Computed values

Crystal, Space group, Case, Functional, Remark, ¹⁴N quadrupole coupling constant e²qQ/h [MHz], Voronoi spin population of the atom [electrons]
beta-Si3N4, P63/m, "C on Si's site, charge -1, spin 1/2, about C1 symmetry, nucleus: N with 2 Si at 1.62 to 1.63 Å, 2.43 Å from the atom with the most spin", r2SCAN on HSE06 geometries, this charge is never the stable one, 0.83, 0.040